{"formula": "H interstitial adjacent to the In-terminated InP(001)/Al₂O₃ interface", "case": "0.7 Å into the amorphous Al2O3 from interface 2, the lower cation-terminated (001) face of InP against Al2O3, bonded to 1 O at charge +1, bonded to 1 In at charge -1", "xc": "HSE06 hybrid DFT", "remark": "one site in one model; one charge is only metastable; includes a wider rearrangement of the stack; its depth differs with its charge; this method missed its lab check", "thermodynamic charge transition level ε(+1/-1) referenced to the InP valence band maximum [eV]": 1.81, "trap level (+1/-1) below EC of InP [eV]": -0.49, "defect level (+1/-1) above EV of a-Al₂O₃ [eV]": 3.15, "E_CBM(a-Al₂O₃) − ε(+1/-1) [eV]": 2.29}